Simulation summary

When a Si dangling bond (backed by one Ge, one O and one Si) with added OH near the interface of HfO2/SiO2 on Si0.5Ge0.5(001) strained to Si (d = 0.6 Å into Si0.5Ge0.5, measured from interface 1 (SiO2 on the upper (001) face of Si0.5Ge0.5)) is calculated with HISS (remark: one site in one model; shallow levels aren't counted; a lower structure may be missing), the q (E_VBM ≤ EF ≤ E_CBM, Si0.5Ge0.5) is 0.00 e.